crystal  space group  system  functional  remark  result
Zr2Si3CGe4  R3m  -  DFT (PBEsol)  doubtful  density of states within about 0.2 eV of the Fermi level 0.509 states/eV per atom
Ga2NP  R3m, #160  pressurized to 6 GPa  r2SCAN meta-GGA  -  density of states within about 0.2 eV of the Fermi level 0.057 states/eV per atom
Ti2HgC2  P4mm  -0.75% uniaxial strain along [110]  DFT (PBE)  -  density of states within about 0.2 eV of the Fermi level 0.281 states/eV per atom; energy relative to the unstrained cell 0.662 meV/atom; uniaxial stress, positive in tension -1.675 GPa
ThNi2P2  P4/nmm  +1.5% biaxial strain in the (100) plane  r2SCAN meta-GGA  -  density of states within about 0.2 eV of the Fermi level 0.416 states/eV per atom; energy relative to the unstrained cell 5.031 meV/atom; mean in-plane stress, positive in tension 3.519 GPa